We ran r²SCAN+rVV10 on a shorted metal-ferroelectric-metal structure of Pca2_1 Hf₀.₅Zr₀.₅O₂(001) with Ti-terminated TiN(111) as top and bottom electrodes (8 cation planes thick, ordered alloy, rock-salt TiN strained to fit the film, single domain, polarization counted from cubic fluorite, with Sn in place of all the outermost cations at its top interface) (remark: not checked against measurements; an interface reacted; such voltages were far off in lab checks, mostly with the wrong sign) and found that its built-in voltage (top electron barrier minus bottom, at zero displacement field) is 1.61 V.